DFT results

Task: estimate the LC-ωPBE result for tetragonal Ga₂PSb (space group P4̄m2).
Answer: theoretical smallest valence-to-conduction band gap at the same k-point 5.240 eV